Relaxed structures from a DFT study of Al on Si's site at the C core of the 90° Shockley partial in SiC (F-43m)

They can include metastable forms and reference structures, such as a clean host or a free molecule. Learned potentials proposed many of the starting structures, and made any amorphous part.

The defect in the dipole's cell (AlC288Si287, charge -1), relaxed in r2SCAN:
576
Lattice="15.0888 -15.1411 0.0158 16.9147 15.1411 -0.0209 0 0 12.3218" pbc="T T T"
Si 17.461 -12.288 0.015
C 12.053 -10.414 0.01
C 17.401 -10.414 0.015
C 8.435 -7.881 0.02
C 19.154 -7.871 0.01
Si 20.911 -7.257 0.004
C 15.645 -5.363 0.004
C 20.93 -5.382 0.006
Si 22.699 -4.788 0.022
Si 6.601 -4.695 0.011
C 22.754 -2.901 0.024
C 27.846 -2.917 0.007
C 6.524 -2.804 0.006
C 12.195 -2.822 0.001
C 17.539 -2.844 0
Si 2.874 -2.195 0.011
Si 14.034 -2.191 0.004
C 2.615 -0.31 0.032
C 14.293 -0.305 0.007
Si 0.81 0.323 0.004
Si 6.051 0.36 0.017
C 16.277 2.215 -0.001
C 27.266 2.158 0.005
Si 18.079 2.844 -0.005
Si 29.045 2.833 -0.008
Si 12.824 2.9 0
C 18.152 4.735 0.001
C 23.546 4.683 0.029
C 12.867 4.766 0.005
Si 25.35 5.332 0.005
Si 14.629 5.379 0.002
Si 19.948 5.356 0.005
C 9.343 7.241 -0.003
C 14.636 7.257 0.006
C 19.965 7.254 0.002
Si 11.104 7.852 0.019
Si 16.4 7.889 0
Si 21.754 7.888 0.007
C 11.082 9.715 0.047
C 16.363 9.775 -0.004
C 21.73 9.789 -0.004
Si 12.827 10.356 0.005
Si 18.127 10.41 -0.007
C 18.03 12.298 -0.015
Si 14.47 12.909 -0.017
Si 10.915 0.5 0.138
Si 23.542 2.757 0.065
Si 24.523 -2.324 0.171
C 25.056 -0.5 0.607
Si 8.815 0.504 1.165
C 26.59 -0.493 1.316
C 9.409 -2.732 1.449
C 13.052 -12.935 1.546
Si 14.816 -12.292 1.549
C 14.739 -10.406 1.548
C 20.036 -10.371 1.532
Si 16.51 -9.771 1.547
C 11.128 -7.885 1.547
C 21.785 -7.884 1.54
Si 12.934 -7.255 1.544
Si 18.263 -7.255 1.544
C 12.967 -5.352 1.547
C 18.294 -5.37 1.543
C 7.548 -5.297 1.548
Si 20.066 -4.757 1.545
Si 9.369 -4.661 1.508
Si 14.776 -4.732 1.542
C 20.151 -2.87 1.54
C 14.879 -2.834 1.548
Si 11.34 -2.152 1.526
Si 16.696 -2.206 1.538
C 22.172 -0.382 1.489
C 16.936 -0.316 1.526
Si 18.76 0.31 1.498
Si 30.174 0.314 1.511
C 3.264 2.221 1.535
C 13.647 2.224 1.542
C 18.959 2.201 1.528
C 8.45 2.318 1.465
Si 20.793 2.805 1.533
Si 4.984 2.902 1.517
Si 10.201 2.947 1.524
Si 15.424 2.852 1.541
C 15.495 4.739 1.542
C 20.844 4.71 1.543
C 26.242 4.667 1.539
C 10.222 4.795 1.538
Si 6.699 5.401 1.508
Si 11.989 5.382 1.544
Si 17.274 5.369 1.541
C 17.289 7.261 1.541
Si 13.748 7.874 1.547
Si 19.07 7.892 1.54
C 13.714 9.75 1.548
C 19.04 9.787 1.536
Si 15.462 10.396 1.536
Si 20.82 10.431 1.535
C 15.37 12.28 1.524
Si 17.109 12.931 1.523
C 16.887 14.82 1.519
Si 11.133 -9.801 1.551
C 16.492 -7.885 1.558
Si 23.55 -7.295 1.551
Si 7.542 -7.23 1.56
C 23.545 -5.446 1.559
Si 25.292 -4.838 1.625
C 3.824 -2.814 1.555
Si 21.923 -2.274 1.553
Si 26.965 -2.329 1.555
Si 5.611 -2.145 1.568
C 5.338 -0.26 1.613
C 11.757 -0.298 1.59
Si 3.482 0.341 1.565
Si 13.5 0.332 1.56
Si 26.269 2.729 1.552
Si 22.652 5.329 1.568
C 11.99 7.245 1.556
C 22.663 7.253 1.55
C 25.264 -2.995 1.715
C 24.382 2.108 1.657
Si 23.919 0.233 1.869
C 9.092 -0.276 2.893
Si 8.602 -2.104 3.021
C 29.278 -0.336 3.011
Si 21.34 0.268 3.019
Si 27.402 0.267 2.964
Si 7.58 2.946 3.014
C 7.584 4.799 3.042
C 15.716 -12.928 3.089
Si 17.467 -12.287 3.092
C 12.05 -10.421 3.089
C 17.399 -10.407 3.087
Si 13.837 -9.78 3.088
Si 19.152 -9.762 3.081
C 8.44 -7.883 3.096
C 13.823 -7.886 3.086
C 19.138 -7.891 3.083
Si 15.612 -7.258 3.085
Si 20.898 -7.277 3.08
Si 10.238 -7.231 3.084
C 15.645 -5.365 3.084
C 20.906 -5.418 3.085
C 10.257 -5.302 3.071
Si 22.669 -4.848 3.092
Si 12.085 -4.706 3.087
Si 17.431 -4.739 3.083
Si 6.652 -4.637 3.094
C 22.677 -3.02 3.089
C 27.849 -2.903 3.102
C 12.165 -2.804 3.096
C 17.536 -2.848 3.08
C 6.645 -2.67 3.092
Si 2.866 -2.199 3.089
Si 14.026 -2.192 3.09
Si 19.325 -2.226 3.077
C 2.623 -0.311 3.087
C 14.296 -0.305 3.111
C 19.547 -0.335 3.056
Si 0.823 0.324 3.07
Si 10.865 0.347 3.091
Si 16.104 0.324 3.085
C 11.016 2.238 3.059
C 16.285 2.214 3.078
C 21.657 2.157 3.096
C 27.242 2.164 3.065
C 5.825 2.348 3.068
Si 18.085 2.841 3.073
Si 29.034 2.822 3.06
Si 12.789 2.858 3.076
C 12.846 4.738 3.083
C 18.157 4.736 3.078
C 23.544 4.682 3.129
Si 25.352 5.329 3.087
Si 9.344 5.399 3.073
Si 14.618 5.365 3.082
Si 19.955 5.359 3.082
C 14.629 7.246 3.085
C 9.344 7.252 3.082
C 19.974 7.265 3.08
Si 11.109 7.847 3.102
Si 16.395 7.884 3.081
Si 21.769 7.906 3.085
C 11.092 9.7 3.129
C 16.359 9.77 3.077
C 21.761 9.829 3.076
Si 12.827 10.359 3.094
Si 18.123 10.407 3.074
C 18.025 12.294 3.064
Si 14.465 12.918 3.056
Si 6.015 0.499 3.216
Si 23.532 2.758 3.186
Si 24.357 -2.348 3.267
C 23.844 -0.514 3.732
Si 8.107 0.509 4.251
C 22.305 -0.503 4.404
C 26.733 -0.38 4.548
C 8.44 2.319 4.55
C 13.038 -12.938 4.622
Si 14.81 -12.298 4.629
C 14.735 -10.41 4.629
C 20.034 -10.368 4.629
Si 11.151 -9.779 4.631
Si 16.508 -9.774 4.627
C 11.138 -7.872 4.623
C 16.49 -7.888 4.615
C 21.787 -7.882 4.619
Si 18.261 -7.26 4.623
Si 23.55 -7.285 4.636
Si 7.541 -7.232 4.636
Si 12.94 -7.25 4.629
C 12.972 -5.352 4.622
C 18.289 -5.377 4.624
C 23.547 -5.429 4.645
C 7.548 -5.301 4.632
Si 20.059 -4.77 4.624
Si 9.367 -4.664 4.623
Si 14.779 -4.733 4.628
C 20.136 -2.894 4.621
C 3.807 -2.833 4.624
C 14.885 -2.838 4.623
C 9.402 -2.734 4.619
Si 21.906 -2.33 4.611
Si 26.959 -2.271 4.632
Si 16.698 -2.207 4.622
Si 5.576 -2.146 4.628
C 16.939 -0.317 4.621
Si 3.42 0.332 4.646
Si 13.436 0.343 4.646
Si 18.741 0.314 4.603
Si 30.153 0.311 4.571
C 3.257 2.221 4.62
C 13.635 2.226 4.619
C 18.947 2.206 4.617
Si 15.422 2.848 4.617
Si 20.774 2.819 4.621
Si 26.339 2.809 4.638
Si 4.98 2.907 4.619
Si 10.195 2.901 4.598
C 15.492 4.737 4.621
C 20.837 4.721 4.627
C 26.277 4.712 4.622
C 10.217 4.767 4.609
Si 22.645 5.341 4.649
Si 6.701 5.399 4.593
Si 11.984 5.371 4.626
Si 17.273 5.366 4.619
C 11.988 7.237 4.638
C 17.288 7.257 4.62
C 22.66 7.259 4.629
Si 13.747 7.868 4.627
Si 19.068 7.887 4.62
C 13.716 9.742 4.628
C 19.036 9.78 4.614
Si 15.462 10.397 4.616
Si 20.815 10.422 4.614
C 15.369 12.286 4.602
Si 17.11 12.932 4.602
C 16.889 14.823 4.584
Si 25.301 -4.826 4.684
C 25.279 -2.974 4.74
Si 11.297 -2.155 4.651
C 5.164 -0.286 4.682
C 11.575 -0.268 4.694
C 24.556 2.142 4.742
Si 24.988 0.259 4.954
C 7.826 -0.285 5.962
Si 21.512 0.259 6.049
C 10.27 -5.327 6.15
Si 8.321 -2.139 6.094
C 19.634 -0.338 6.103
C 29.36 -0.34 6.126
Si 27.567 0.265 6.082
C 21.688 2.158 6.138
C 5.875 2.254 6.145
Si 7.588 2.933 6.102
C 7.581 4.789 6.128
Si 9.344 5.386 6.148
C 18.03 12.298 6.146
Si 14.47 12.909 6.143
C 15.709 -12.929 6.171
Si 17.461 -12.288 6.169
C 12.053 -10.414 6.171
C 17.401 -10.414 6.16
Si 13.84 -9.774 6.175
Si 19.148 -9.744 6.16
C 8.435 -7.881 6.175
C 13.823 -7.883 6.169
C 19.155 -7.871 6.155
Si 15.622 -7.264 6.17
Si 20.911 -7.257 6.158
Si 10.236 -7.241 6.163
C 15.645 -5.363 6.168
C 20.931 -5.382 6.167
Si 22.699 -4.788 6.183
Si 6.601 -4.695 6.172
Si 12.096 -4.718 6.166
Si 17.431 -4.739 6.168
C 22.754 -2.901 6.184
C 27.846 -2.917 6.168
C 6.524 -2.804 6.167
C 12.195 -2.822 6.16
C 17.539 -2.844 6.162
Si 2.874 -2.195 6.172
Si 14.034 -2.191 6.161
Si 19.336 -2.224 6.154
C 2.615 -0.31 6.193
C 14.293 -0.305 6.16
Si 0.81 0.323 6.165
Si 16.092 0.325 6.151
Si 6.051 0.36 6.178
C 16.277 2.215 6.158
C 27.266 2.158 6.166
C 11.072 2.347 6.153
Si 18.078 2.844 6.155
Si 23.542 2.757 6.226
Si 29.045 2.833 6.156
Si 12.824 2.9 6.16
C 18.152 4.735 6.161
C 23.545 4.683 6.189
C 12.867 4.766 6.166
Si 25.349 5.332 6.165
Si 14.629 5.379 6.163
Si 19.948 5.356 6.166
C 9.343 7.241 6.158
C 14.636 7.257 6.167
C 19.964 7.254 6.163
Si 11.104 7.852 6.18
Si 16.4 7.889 6.161
Si 21.754 7.888 6.167
C 11.082 9.715 6.208
C 16.363 9.775 6.157
C 21.73 9.789 6.157
Si 12.827 10.356 6.166
Si 18.127 10.41 6.154
Si 24.523 -2.324 6.331
Si 10.916 0.5 6.299
C 25.056 -0.5 6.767
Si 8.815 0.504 7.327
C 26.59 -0.495 7.476
C 16.533 -7.915 7.636
C 9.41 -2.732 7.609
C 22.172 -0.382 7.65
C 8.45 2.318 7.627
C 13.051 -12.937 7.708
Si 14.815 -12.288 7.712
C 14.738 -10.406 7.71
C 20.032 -10.369 7.691
Si 11.129 -9.803 7.714
Si 16.513 -9.761 7.698
C 11.112 -7.887 7.699
C 21.779 -7.883 7.699
Si 12.925 -7.264 7.721
Si 18.254 -7.262 7.694
Si 23.546 -7.295 7.711
Si 7.543 -7.231 7.719
C 12.968 -5.353 7.709
C 18.294 -5.371 7.705
C 23.544 -5.446 7.72
C 7.549 -5.297 7.708
Si 20.062 -4.758 7.707
Si 9.37 -4.662 7.67
Si 14.782 -4.721 7.719
C 20.152 -2.869 7.701
C 3.824 -2.814 7.716
C 14.875 -2.819 7.7
Si 21.923 -2.274 7.714
Si 26.965 -2.329 7.715
Si 11.342 -2.153 7.688
Si 16.696 -2.203 7.702
Si 5.61 -2.145 7.729
C 11.758 -0.298 7.75
C 16.937 -0.312 7.686
Si 3.48 0.344 7.725
Si 13.502 0.33 7.719
Si 18.761 0.312 7.659
Si 30.173 0.314 7.672
C 3.261 2.226 7.694
C 13.648 2.223 7.701
C 18.96 2.202 7.689
Si 26.267 2.728 7.713
Si 20.793 2.805 7.694
Si 4.981 2.904 7.677
Si 10.201 2.946 7.685
Si 15.425 2.851 7.701
C 15.495 4.739 7.703
C 20.844 4.711 7.704
C 26.238 4.665 7.699
C 10.221 4.795 7.699
Si 22.652 5.33 7.728
Si 6.695 5.402 7.668
Si 11.989 5.381 7.705
Si 17.274 5.369 7.702
C 11.99 7.244 7.717
C 17.29 7.261 7.702
C 22.664 7.253 7.71
Si 13.747 7.874 7.708
Si 19.07 7.892 7.701
C 13.714 9.75 7.71
C 19.04 9.787 7.697
Si 15.462 10.396 7.697
Si 20.821 10.431 7.696
C 15.37 12.28 7.685
Si 17.109 12.932 7.685
C 16.887 14.82 7.68
Si 25.291 -4.839 7.786
C 5.337 -0.259 7.774
C 24.381 2.107 7.817
C 25.264 -2.995 7.876
Si 23.919 0.232 8.03
C 9.093 -0.277 9.054
Si 27.4 0.264 9.124
C 15.715 -12.927 9.25
C 12.038 -10.438 9.25
C 17.395 -10.403 9.248
Si 13.821 -9.772 9.249
Si 19.145 -9.758 9.242
C 13.737 -7.919 9.247
C 19.133 -7.889 9.244
Al 15.605 -7.256 9.246
Si 20.89 -7.276 9.241
Si 10.235 -7.233 9.245
C 20.905 -5.418 9.246
C 10.256 -5.303 9.232
C 15.651 -5.276 9.245
Si 12.088 -4.708 9.248
Si 17.42 -4.728 9.244
C 17.546 -2.833 9.241
Si 2.866 -2.197 9.25
Si 19.327 -2.221 9.238
Si 8.603 -2.105 9.182
C 2.623 -0.309 9.248
C 19.549 -0.331 9.217
C 29.278 -0.337 9.172
Si 0.822 0.326 9.231
Si 16.105 0.325 9.246
Si 21.341 0.269 9.179
C 11.016 2.238 9.22
C 16.285 2.215 9.239
C 27.237 2.158 9.225
C 5.824 2.35 9.229
Si 18.086 2.842 9.234
Si 29.027 2.817 9.221
Si 7.578 2.947 9.175
Si 12.79 2.856 9.237
C 12.847 4.737 9.244
C 18.158 4.737 9.239
C 7.581 4.801 9.203
Si 25.35 5.328 9.248
Si 9.342 5.399 9.234
Si 14.618 5.364 9.243
Si 19.955 5.359 9.243
C 14.629 7.246 9.246
C 9.341 7.252 9.243
C 19.975 7.265 9.241
Si 16.395 7.884 9.242
Si 21.77 7.905 9.246
C 16.359 9.771 9.238
C 21.761 9.829 9.237
Si 18.124 10.407 9.235
C 18.025 12.295 9.225
Si 14.465 12.918 9.217
Si 17.464 -12.28 9.253
C 8.436 -7.884 9.257
Si 22.667 -4.848 9.253
Si 6.653 -4.638 9.254
C 22.677 -3.02 9.25
C 27.848 -2.903 9.263
C 12.165 -2.804 9.257
C 6.645 -2.67 9.253
Si 14.028 -2.188 9.251
C 14.297 -0.301 9.272
Si 10.866 0.346 9.252
C 21.657 2.158 9.257
Si 23.531 2.758 9.346
C 23.542 4.682 9.29
Si 11.107 7.847 9.263
C 11.092 9.7 9.29
Si 12.826 10.359 9.255
Si 24.356 -2.349 9.428
Si 6.014 0.5 9.376
C 23.845 -0.514 9.893
Si 8.107 0.51 10.411
C 22.305 -0.502 10.565
C 26.733 -0.382 10.71
Si 30.153 0.311 10.732
C 8.44 2.32 10.71
C 16.889 14.823 10.745
C 13.037 -12.94 10.783
Si 14.809 -12.293 10.788
C 14.734 -10.41 10.789
C 20.031 -10.365 10.791
Si 11.147 -9.78 10.789
Si 16.51 -9.765 10.799
C 11.122 -7.873 10.793
C 21.781 -7.881 10.782
Si 12.93 -7.259 10.774
Si 18.252 -7.266 10.793
Si 23.546 -7.285 10.798
Si 7.542 -7.232 10.798
C 12.973 -5.353 10.783
C 18.288 -5.377 10.784
C 23.546 -5.429 10.806
C 7.548 -5.301 10.794
Si 20.055 -4.771 10.783
Si 25.3 -4.827 10.845
Si 9.367 -4.665 10.784
Si 14.785 -4.721 10.773
C 20.138 -2.893 10.782
C 3.807 -2.833 10.784
C 14.881 -2.823 10.794
C 9.402 -2.735 10.78
Si 21.906 -2.331 10.772
Si 26.959 -2.272 10.793
Si 11.299 -2.155 10.812
Si 16.698 -2.203 10.781
Si 5.575 -2.146 10.789
C 5.163 -0.285 10.843
C 16.94 -0.313 10.783
Si 3.419 0.335 10.807
Si 13.438 0.342 10.809
Si 18.741 0.315 10.764
C 3.255 2.225 10.783
C 13.636 2.225 10.782
C 18.948 2.207 10.778
Si 15.422 2.848 10.778
Si 20.774 2.82 10.782
Si 26.337 2.807 10.798
Si 4.978 2.91 10.781
Si 10.195 2.901 10.759
C 15.493 4.737 10.782
C 20.837 4.721 10.788
C 26.274 4.71 10.784
C 10.217 4.767 10.769
Si 22.646 5.341 10.81
Si 6.697 5.4 10.754
Si 11.984 5.371 10.787
Si 17.274 5.366 10.78
C 11.988 7.237 10.799
C 17.288 7.257 10.781
C 22.661 7.259 10.792
Si 13.747 7.868 10.788
Si 19.069 7.887 10.781
C 13.716 9.742 10.788
C 19.036 9.78 10.775
Si 15.462 10.397 10.777
Si 20.815 10.422 10.775
C 15.369 12.286 10.763
Si 17.11 12.933 10.763
C 16.529 -7.918 10.857
C 25.279 -2.975 10.901
C 11.576 -0.268 10.855
C 24.554 2.141 10.903
Si 24.987 0.259 11.115
C 7.826 -0.285 12.122
Si 21.512 0.259 12.209
Si 27.567 0.265 12.242
C 15.709 -12.929 12.331
Si 13.84 -9.774 12.327
Si 19.148 -9.744 12.326
C 13.823 -7.882 12.328
Si 15.623 -7.265 12.324
Si 10.236 -7.241 12.327
C 10.27 -5.327 12.313
Si 12.096 -4.718 12.319
Si 17.43 -4.739 12.321
Si 19.336 -2.224 12.313
Si 8.321 -2.139 12.254
C 19.634 -0.338 12.263
C 29.361 -0.34 12.287
Si 16.092 0.325 12.314
C 21.688 2.158 12.299
C 5.875 2.254 12.305
C 11.072 2.347 12.314
Si 7.588 2.933 12.262
C 7.581 4.789 12.288
Si 9.344 5.386 12.308
